Simulation summary

Crystal; Symmetry; Case; Method; Remark; Result
the gas-phase reaction Mg(MeCp)2 → Mg(MeCp) + MeCp; -; -; a collision-limit estimate on ωB97M(2)//PBE0-D3(BJ); not checked against measurements; "log10 k∞ (s⁻¹), upper bound, 200 °C -15.7; log10 k∞ (s⁻¹), upper bound, 300 °C -9.4; log10 k∞ (s⁻¹), upper bound, 400 °C -5.0"
reaction ReO3F(g) + e⁻ → ReO3⁻(g) + F(g); -; -; PBE0-D3(BJ)//ωB97X-D3(BJ); not checked against measurements; thermochemical threshold Eth(0 K) 1.99 eV
beta-Si3N4; P63/m; Hg on Si's site, in its lowest form at each charge; DD-r2SCAN; not checked against measurements; relaxation volume in charge state 0 16.0 Å³
vacuum-separated Hf0.5Zr0.5O2 (010) slab containing 12 cation layers and constructed from the monoclinic structure (space group P21/c); -; interleaved Hf and Zr atomic planes, adsorbate-free; r2SCAN+rVV10; this method missed its lab check; "cation layer 1–2 spacing change vs. bulk (layer 1 on the higher-E_vac side) -8.0 %; cation layer 2–3 spacing change vs. bulk (layer 1 on the higher-E_vac side) 1.7 %; cation layer 3–4 spacing change vs. bulk (layer 1 on the higher-E_vac side) -0.4 %; cation layer 4–5 spacing change vs. bulk (layer 1 on the higher-E_vac side) 0.2 %; cation layer 5–6 spacing change vs. bulk (layer 1 on the higher-E_vac side) 0.0 %; cation layer 6–7 spacing change vs. bulk (layer 1 on the higher-E_vac side) 0.1 %"
the gas-phase reaction Ta(CH3O)5 → Ta(CH3O)3(HCHO) + CH3OH; -; -; r2SCAN+rVV10//PBE0-D3(BJ); "the same calculation in ωB97M-V missed its lab check on main-group barriers; the saddle lies below the separated products"; ΔH‡_298 (single step) 175.9 kJ mol⁻¹
dissociation of adsorbed CH3NH2 into adsorbed CH3NH and H on Mo(110); -; -; rev-vdW-DF2; not checked against measurements; energy of reaction with all species adsorbed separately -0.81 eV
initially clean monoclinic ZrO2(-111) with 10.5 HCl per nm² adsorbed; -; reaction HCl(g) → HCl(surface, split or whole), A = 1.33 nm² per surface cell; r2SCAN+rVV10; "not checked against measurements; a rebuilt layer, which a real surface needn't reach"; "average ΔE of reaction over the coverage range from zero to the present coverage -1.04 eV; average reaction energy from 6.8 per nm² to this coverage -0.20 eV"
LuNi4B; P6/mmm; -; RPBE; not checked against measurements; "ħ²ω_p² (Drude, E ∥ a) 7.84 eV²; squared Drude plasma frequency (ħω_p)² along c 22.1 eV²"
Hf(OEt)4 adsorbed on dried amorphous SiO2, with strained, exposed Si and 1.4 free OH per nm²; -; coverage 0.34 per nm², reacted: split into HfC6H15O3 (on O and Si) and C2H5O (on Si), 1 Hf-O bond opened; HSE06-D3//r2SCAN+rVV10; "the same calculation in r2SCAN+rVV10 missed its lab check; one small patch, and a learned potential made the glass; counts from the monomer, though the vapour can be largely dimers; the surface is metastable, as it has a lower form; other products may be lower"; reactive adsorption energy from the gas (negative if exothermic) -5.55 eV
a 4-atom W cluster on Pt(111); -; lowest form found, unreacted with the surface; DFT (PBEsol); the same calculation in r2SCAN+rVV10 missed its lab check; "Eb/n relative to isolated adatoms (positive = attractive) 0.52 eV; dissociation energy for loss of one atom as an isolated adatom 0.86 eV; E_f/atom, referenced to the bulk metal 1.56 eV; per-atom atomization energy of the supported cluster, to free atoms and the bare surface 7.58 eV; energy required to break up into separate 2- and 2-atom clusters on the surface 2.27 eV"
pristine (100) surface of TiN; -; full inhibitor layer of methoxytrimethylsilane (bound by SiMe3(OMe) → SiC4H11O* + ½ H2), 1.78 nm² slab cell, inhibitor loading 2.2 molecules/nm²; r2SCAN+rVV10; "its electronic state is in doubt; this layer may not form"; "average length of the C–Ti bonds anchoring the molecules to the surface 2.21 Å; average length of the O–Ti bonds anchoring the molecules to the surface 2.22 Å; average total Bader charge of the largest chemisorbed fragment of a molecule -0.62 e; change in the cell's dipole moment from the uninhibited surface (positive if its positive end points outward) -0.01 e Å"
β-Ga2O3; -; W_{Ga}, Ga site with O coordination number 6 and average bond distance 2.00 Å, supercell moment 0 μB for charge +3, 1 μB for charge +2; HSE06 + one-dimensional multiphonon theory; "from an extrapolated curve; other routes probably dominate; depends on where the coupling is taken; such values missed their lab check badly, and real capture can be far faster"; "direct NMP electron capture cross section, 300 K, charge state +3 4.8e-17 cm²; direct NMP electron capture cross section, 150 K, charge state +3 2.6e-17 cm²; direct NMP electron capture cross section, 450 K, charge state +3 1.1e-16 cm²; electron capture coefficient Cn at 300 K by direct multiphonon capture, initial charge state +3 1.1e-09 cm³/s; activation energy of the electron capture cross-section near 300 K, charge state +3 0.05 eV"